- O⁻ + MoClBr⁺ ion-pair channel of gas-phase MoOClBr under electron impact: B2GP-PLYP-D3(BJ)//ωB97X-D3(BJ) (remark: not checked against measurements) thermodynamic energy threshold E_thr at 0 K 13.95 eV
- gas-phase dissociative electron attachment e⁻ + EtCOOH → CH2C(O)OH + CH3⁻, parent molecule: propionic acid: B2GP-PLYP-D3(BJ)//ωB97X-D3(BJ) (remark: not checked against measurements) thermodynamic energy threshold E_thr at 0 K 3.64 eV
- electron-attachment-induced fragmentation of vapor-phase MoOCl into MoO⁻ and neutral Cl: r²SCAN-D4//ωB97X-D3(BJ) (remark: not checked against measurements; a ground state's spin is unsure) thermodynamic energy threshold E_thr at 0 K 3.84 eV
- reaction Mo(NH2)4(g) + e⁻ → Mo(NH2)3⁺(g) + NH2⁻(g) + e⁻: CCSD(T)//ωB97X-D3(BJ) (remark: not checked against measurements) thermodynamic energy threshold E_thr at 0 K 9.01 eV
- electron-attachment-induced fragmentation of vapor-phase SnF2Cl into SnF2⁻ and neutral Cl: B2GP-PLYP-D3(BJ)//ωB97X-D3(BJ) (remark: not checked against measurements) thermodynamic energy threshold E_thr at 0 K 0.41 eV
- the gas-phase dissociative electron attachment e⁻ + Te(CF3) → Te + CF3⁻: B2GP-PLYP-D3(BJ)//ωB97X-D3(BJ) (remark: not checked against measurements) thermodynamic energy threshold E_thr at 0 K 0.41 eV
- the gas-phase dissociative electron attachment e⁻ + SiF3(O2CH) → SiF3⁻ + O2CH: CCSD(T)//ωB97X-D3(BJ) (remark: not checked against measurements) thermodynamic energy threshold E_thr at 0 K 3.21 eV
- gas-phase dissociative electron attachment e⁻ + Ir(acac)(C2H4) → Ir(acac)⁻ + C2H4, acac: acetylacetonato: B2GP-PLYP-D3(BJ)//ωB97X-D3(BJ) (remark: not checked against measurements; a ground state's spin is unsure) thermodynamic energy threshold E_thr at 0 K 1.95 eV